compound  symmetry  functional  E_f [eV/atom]
orthorhombic TaNb2C3  Immm, orthorhombic  PBEsol  -0.66